Computed values

Q: What does HSE06 give for La substituting for Hf in a stack of amorphous HfO$_2$ sandwiched between TiN(001) electrodes (in a-HfO$_2$, 5.4 Å from the outermost atomic plane of the electrode at interface 1, coordinated by 6 O, 8.6×10¹³ cm⁻²) (remark: one site in one model; a hybrid's energy for a metal is a doubtful reference; not checked against measurements)?
A: The formation energy E$_{form}$ at the metal electrode's Fermi level (chemical potentials from dhcp La and hcp Hf) is 0.63 eV.

Q: What does r2SCAN give for a Li interstitial defect in cubic C [#227] (zero net charge, N↑ − N↓ = 1)?
A: The interatomic distance r(Li–C) to the 5th closest C atom is 1.79 Å, the Li–C stretching force constant for the 5th nearest C atom is 8.4 eV/Å², the distance from Li to each of its 6th through 7th closest C neighbors is 1.84 Å, the radial spring constant between lithium and the 6th to 7th closest carbon atoms is 6.7 eV/Å², the distance from Li to each of its 8th through 9th closest C neighbors is 1.86 Å and the radial spring constant between lithium and the 8th to 9th closest carbon atoms is 5.9 eV/Å².

Task: estimate the r2SCAN+rVV10 result for a short-circuited metal-insulator-metal stack (metal: Al(111), insulator: wurtzite AlN(0001)) (8 cation planes thick, fcc Al strained to fit the film, abrupt single-domain model, polarized from bottom to top, with one N vacancy in the layer of cation plane 6 from the bottom, one per 58 Å², neutral cell, planes counted from the interface that the polarization points away from) (remark: not checked against measurements; an electrode reconstructed).
Answer: defect-induced Δ(E$_{band}$ − E$_F$) in cation plane 1 -0.23 eV, defect-induced Δ(E$_{band}$ − E$_F$) in cation plane 2 -0.46 eV, defect-induced Δ(E$_{band}$ − E$_F$) in cation plane 3 -0.69 eV, defect-induced Δ(E$_{band}$ − E$_F$) in cation plane 4 -0.93 eV, defect-induced Δ(E$_{band}$ − E$_F$) in cation plane 5 -1.16 eV and defect-induced Δ(E$_{band}$ − E$_F$) in cation plane 6 -1.29 eV

Task: estimate the ωB97M-V//r2SCAN+rVV10 result for the reaction Sc(OCH3)2* + CH3OH(g) → Sc(OCH3)3* + H* (on O) at a top Sc atom (originally bonded to 5 O) on (111)-oriented bixbyite Sc$_2$O$_3$ with a clean surface (1.67 nm² surface cell) (remark: not checked against measurements; a state may be metastable).
Answer: reaction energy of the ligand's uptake -1.30 eV

Q: What does HSE06 give for the complex formed by B on a lattice site and a C interstitial defect in c-Si (N↑ − N↓ equivalent to 0 μB at q = +1 and 1 μB at q = 0) (remark: one vibration describes it poorly; from an extrapolated curve; such values missed their lab check)?
A: The Huang–Rhys factor in charge state 0, starting from the geometry of charge state +1 is 34.

Task: estimate the PBEsol result for the band of the twist of CH2 bonded to C and Ru (mixed with the rock of CH3 bonded to C; rock of CH2 bonded to C and Ru; one mode per cell) at the reacting site after the step Ru(dmbd)(CO)3 → Ru(dmbd)(CO)2* + CO (dmbd = 2,3-dimethylbutadiene) on hydroxylated α-Al$_2$O$_3$(0001) slab bearing 15.3 bridging OH per square nanometer of surface (cell area 1.4 nm²) (remark: not checked against measurements; the product may have lower forms).
Answer: IR band intensity per simulation cell (electric field along the surface normal) 7.2 km/mol

Task: estimate the r2SCAN result for an O atom (bonded to 2 In and 2 Zn; 3.68 Å from the defect) at interstitial H (charge +1; as a hydroxyl; nearest metals Zn at 2.3 Å, In at 2.5 Å, In at 2.6 Å, In at 2.8 Å and In at 2.9 Å) in amorphous InZnO_x (In/Zn = 1/2) (remark: not checked against measurements; a learned potential made the glass; without the cell's charged background, about 0.2 eV higher per unit of positive charge; with the core hole its sign may differ).
Answer: initial-state ΔBE(O 1s) vs. the O mean in the defect-free film -0.06 eV and initial-state O 1s core-level binding energy shift relative to the same atom in the defect-free structure 0.08 eV

Task: estimate the binary-encounter-Bethe (BEB) theory on G0W0 levels//ωB97X-D3(BJ) result for gaseous LaCl2(NEtMe) (name: dichloro(ethylmethylamido)lanthanum) (remark: not checked against measurements).
Answer: k$_{ion}$ (Maxwellian electrons, k$_{BT}$ = 2 eV) 7.9e-16 m³/s, k$_{ion}$ (Maxwellian electrons, k$_{BT}$ = 3 eV) 6.1e-15 m³/s, k$_{ion}$ (Maxwellian electrons, k$_{BT}$ = 5 eV) 3.7e-14 m³/s and k$_{ion}$ (Maxwellian electrons, k$_{BT}$ = 10 eV) 1.8e-13 m³/s

Task: estimate the G0W0@ωB97X-D3(BJ)//ωB97X-D3(BJ) result for gaseous C(OH)2 (name: dihydroxocarbon) (remark: not checked against measurements).
Answer: binding energy of occupied level 7, counted from the highest, with levels of like energy grouped 22.7 eV, binding energy of occupied level 8, counted from the highest, with levels of like energy grouped 33.0 eV and binding energy of occupied level 9, counted from the highest, with levels of like energy grouped 35.0 eV

Task: estimate the ωB97M-V//ωB97X-D3(BJ) (ωB97X-V for some structures) result for the gas-phase ligand exchange Ru(C2H5)Cp(CO)2 + Al(CH3)3 → Ru(C2H5)(CH3)(CO)2 + Al(CH3)2Cp (remark: not checked against measurements).
Answer: heat of reaction ΔH at 298 K 175.5 kJ/mol, Gibbs free energy of the products relative to the reactants at 100 °C and 1 bar 169.8 kJ/mol, Gibbs free energy of the products relative to the reactants at 200 °C and 1 bar 167.9 kJ/mol, Gibbs free energy of the products relative to the reactants at 300 °C and 1 bar 166.0 kJ/mol and Gibbs free energy of the products relative to the reactants at 400 °C and 1 bar 163.9 kJ/mol

Q: What does HSE06 ΔSCF on r2SCAN+rVV10 geometries give for a Hf atom (in C8H20HfN2; bonded to 2 N, and to 2 O of the surface) of the adsorbed product of the step O-Hf(NEt2)3* + H → O-Hf(NEt2)2* + HNEt2 (earlier: Hf(NEt2)4 binds at O-H and loses NEt2 as HNEt2) on α-cristobalite SiO$_2$(101) with 4.9 Q³ silanols/nm² (0.61 nm⁻² coverage) (remark: not checked against measurements; the product may have lower forms; about the mean of a spin-split line; less sure for a transition metal in a compound)?
A: The core-level Hf 4f7/2 binding-energy shift (relative to Hf bonded to 4 N in gaseous Hf(NEt2)4) is 0.35 eV.

Q: What does r2SCAN+rVV10//rev-vdW-DF2 give for the reaction CF3CHCHC(CF3)O* → CF3CCHC(CF3)O* + H* on Al/Cu-terminated θ-CuAl2(101) (remark: not checked against measurements; the surface itself rearranges)?
A: The reaction energy with each species adsorbed separately is 0.20 eV.

Q: What does DD-PBE0 on HSE06 geometries give for the complex formed by Hf on the Zr site and an O self-interstitial in monoclinic ZrO$_2$ (charge +1, spin 1/2, about C1 symmetry, nucleus: Zr with 8 O at 2.07 to 2.58 Å, 2.58 Å from the atom with the most spin) (remark: this charge is never the stable one; the isotropic part lacks core polarization)?
A: The ⁹¹Zr dipolar hyperfine term T (A∥ = a$_{iso}$ + 2T) is 0.09 MHz.

Q: What does binary-encounter-Bethe (BEB) theory on G0W0 levels//ωB97X-D3(BJ) give for gaseous GeCl3(OSiH3) (name: trichloro(siloxy)germane) (remark: not checked against measurements)?
A: The total electron-impact ionization cross section at 100 eV is 17.4 Å², the total electron-impact ionization cross section at 200 eV is 13.5 Å², the total electron-impact ionization cross section at 500 eV is 7.78 Å² and the total electron-impact ionization cross section at 1000 eV is 4.67 Å².

Task: estimate the DD-RSH-CAM result for Gd on Nb's site in B-Nb2O5 [C2/c].
Answer: displacement of Gd from the lattice site in charge state 0 0.07 Å

Task: estimate the HSE06 result for Y on the Al site in cubic Al$_4$Sb$_3$As [#215] (atomically ordered alloy).
Answer: r$_{min}$(Y–As), charge state q = 0 2.76 Å and displacement of Y from the lattice site in charge state 0 0.23 Å

Task: estimate the HSE06 on r2SCAN geometries result for a Ga atom (bonded to 4 O at 1.85 to 1.89 Å) in amorphous InGaO_x (In/Ga = 1/1) (non-defective cell, melt-quench realization 6) (remark: such values missed their lab check; a learned potential made the glass).
Answer: gallium-71 quadrupolar coupling C_Q -6.8 MHz

Q: What does rev-vdW-DF2 give for MeOH adsorbed on Pt(111), with a quarter layer of O in fcc hollows (2×2) (undissociated, 0.94 molecules/nm²) (remark: not checked against measurements)?
A: The binding energy to the surface (negative if bound) is -0.63 eV.

Q: What does r2SCAN give for an In atom (bonded to 5 O at 2.06 to 2.24 Å) in amorphous InZnO_x (In/Zn = 1/1) (non-defective cell, melt-quench realization 7) (remark: such values missed their lab check, which had only other elements; a learned potential made the glass)?
A: The ¹¹⁵In quadrupole coupling C_Q (eQV_zz/h) is 233 MHz and the quadrupole asymmetry parameter η is 0.60.

Q: What does ωB97M-V/SMD//B3LYP-D4 give for HBr-mediated Al–N bond scission in the AlN model cluster AlCl2(H2O)-NH2 in water (route starting with metal binding of the new group, in 1 M pre-associated etchant with 3 extra explicit solvent waters) (remark: this method missed its lab check; includes the metal's uptake of water; the metal may hold too few waters)?
A: The Gibbs free energy of the reactant complex relative to the separated reactants at 25 °C is -42.9 kJ/mol, the G$_{rel}$ of the 1st TS (forming Al–Br bond, 25 °C, zero at separated reactants) is -8.7 kJ/mol, the ΔG(separated reactants → intermediate) at 25 °C, with the bond still intact and a new ligand other than water on the metal is -11.8 kJ/mol, the G$_{rel}$ of transition state 2 (H transfer and Al–N bond rupture, 25 °C, zero at the isolated reactants) is 50.1 kJ/mol and the free energy of the product complex with respect to the isolated reactants at 25 °C is -9.8 kJ/mol.

Q: What does r2SCAN give for Al on Si's site next to B on Si's site in 4H-SiC [P63mc] (4H polytype, charge 0, on the Si site with 4 C at 1.88 to 1.89 Å and the Si site with 4 C at 1.89 to 1.90 Å) (remark: such values missed their lab check)?
A: The initial-state Si 2p core-level shift (CLS) in binding energy vs. pristine bulk, mean over 2 atoms 2.8 Å from the defect centre is -0.12 eV, the C 1s E$_B$(defective) − E$_B$(pristine) in the initial-state picture for an atom 3.3 Å from the defect centre is -0.62 eV, the initial-state Si 2p core-level shift (CLS) in binding energy vs. pristine bulk, mean over 2 atoms 3.9 Å from the defect centre is 0.07 eV, the Si 2p E$_B$(defective) − E$_B$(pristine) in the initial-state picture for an atom 4.4 Å from the defect centre is -0.05 eV and the initial-state C 1s core-level shift (CLS) in binding energy vs. pristine bulk, mean over 2 atoms 4.5 Å from the defect centre is 0.27 eV.

Q: What does r2SCAN+rVV10//rev-vdW-DF2 give for the reaction Ni(tmeda)Cl* → Ni(tmeda)* + Cl* on Al-terminated Ni2Al3(10-11) (tmeda: tetramethylethylenediamine) (remark: this method puts whole depositions too far uphill)?
A: The reaction energy with each species adsorbed separately is 0.20 eV.

Q: What does optB88-vdW//rev-vdW-DF2 give for dissociation of adsorbed Si$_3$H$_8$ into SiH$_3$SiHSiH$_3$* and H* on Si-terminated Mo$_3$Si(110) bearing 3.0 CO per nm² (surface cell area 1.35 nm²) (remark: the same calculation in rev-vdW-DF2 missed its lab check on clean surfaces' barriers; it may split as it lands)?
A: The barrier height from the adsorbed reactant to the transition state is 0.54 eV.

Q: What does DD-PBE0 on HSE06 geometries give for the complex formed by C on the N site and Si on the Al site in wurtzite AlN [#186] (charge +1, spin 1/2, about Cs symmetry, nucleus: Si with 3 N at 1.78 Å and 1 C at 1.82 Å, part of the defect, 1.82 Å from the atom with the most spin)?
A: The atomic spin population (Voronoi partitioning) is 0.005 electrons.